Calculated properties

According to DFT (LDA), Se4SnV (space group P2/m) has an average DOS within approximately ±0.2 eV of the Fermi level of 0.571 states/eV per atom, a near-EF spin polarization of 37.37 % and a max. atomic spin moment ms of 0.929 Bohr magnetons. At the DFT-PBE level, O substituting for N (next to 2 Hf and 4 Zr) in HfZrN2 (space group C2/m) (12.5% O) shows a lattice constant a of 10.71 Å, a unit-cell parameter b of 3.224 Å, a lattice constant c of 5.617 Å, an avg. dopant–NN distance (6 neighbors) of 2.355 Å and a relative change in mean atomic volume of 0.207 %. At the rVV10 level, S2SeSnTeW (space group P3m1) shows an average DOS within approximately ±0.4 eV of the Fermi level of 0.253 states/eV per atom. At the PET-OMat-S (machine-learned potential) level, the (11-20) surface of MgHgZnTe3 (space group P3m1) (6.7 Å film) shows an E_surf of 0.2 J/m^2. At the PBE+D3(BJ) level, MoS4Ti (space group P-6m2) shows an average DOS within approximately ±0.4 eV of the Fermi level of 0.219 states/eV per atom. At the DFT (r2SCAN) level, a neutral Sn vacancy defect (site 2 of 2) in GeO8Sn3 (space group Immm) (24-atom supercell, elemental reference states) (remark: doubtful: it includes the strain energy of another functional's geometry) shows an energy of formation of 12.4 eV. At the PBEsol+D3 level, a (100)-oriented surface of AsGa2P (space group P-4m2) (13.7 Å thin film) shows an electron affinity χ of 4.2 eV. At the DFT (LDA) level, a neutral Ta-on-W antisite in TaWTe4 (space group P-6m2) (24-atom cell, from the pure elements) (remark: doubtful: it includes the strain energy of another functional's geometry) shows an energy of formation of -0.9 eV. According to PET-MAD-S 1.6 (machine-learned potential), the (10-10) surface of NbMo2 (space group P-3m1) (5.3 Å film) (remark: doubtful: the cells may differ in a second way, such as a distortion that only some of them made, so their differences needn't come from the stated change) has an E_surf of 2.4 J/m^2. At the PBE+D3(BJ) level, Mo2Se3Te (space group Pmm2) shows a B0 of 53 GPa. At the HSE03 level, a two-dimensional structure of GeS2Se2Sn (space group P2/m) (N = 2 layers) shows a theoretical bandgap energy of 0.7 eV. At the DFT (LDA) level, SSeTi (space group P-3m1) shows an average DOS within approximately ±0.4 eV of the Fermi level of 0.291 states/eV per atom. At the HSE06@PBE level, a (100)-oriented surface of CCsNO (space group Pnma) (7.8 Å thin film) shows an E_vac − E_VBM of 6.7 eV. According to DFT-PBE, a (100)-oriented surface of AsIn5P4 (space group I-4m2) (4.2 Å thin film) has an E_vac − E_VBM of 5.3 eV. According to DFT (r2SCAN), a slab cut parallel to the (11-20) plane of InN (indium nitride) (about 7 Å thick, with scandium in place of the outermost indium) has an electron affinity χ of 2.2 eV. At the DFT-PBEsol level, a slab cut parallel to the (110) plane of NiPd (thickness ≈ 8 Å, indexed as {100} in the underlying cubic cell, Co substituted for the outermost Ni) shows an E_vac − EF of 5.0 eV.